DFT results

DFT (PBEsol) gives a (10-10) slab of Hf₆Sb₂As in P-62m, No. 189 (d_slab = 19.4 Å) an E_surf of 1.47 J m⁻².
BLYP predicts that a (001) slab of Ca₃TaN₃ in Cmcm, No. 63 (d_slab = 12.7 Å) (remark: doubtful: it includes the strain energy of another functional's geometry) has an E_surf of 0.74 J m⁻².
DFT (LDA) gives the (001) surface of Pt5PdCu6 in P2/m (13.0 Å film) (remark: doubtful: it includes the strain energy of another functional's geometry) an E_surf of 2.13 J m⁻².
HISS predicts that the (100) surface of LaIrRhAs2 in P4/nmm (8.6 Å film) (remark: doubtful: it includes the strain energy of another functional's geometry) has an E_surf of 1.09 J m⁻².